DFT results

With RPBE ΔSCF on r2SCAN+rVV10 geometries, we obtain for a surface Ir atom (bonded to 9 Ir, and to O of the adsorbate; 1.2 Å below the adsorbate-free surface's top heavy atom) beside intact adsorbed MeOH on Ir(111)-(2×2)-O (θ = 1/4, fcc sites) (θ = 0.98 nm⁻²) a core-level Ir 4f7/2 binding energy (from the Fermi level, calibrated to one measured line) of 60.46 eV and a core-level Ir 4f7/2 binding-energy shift (relative to the substrate's own line) of -0.35 eV.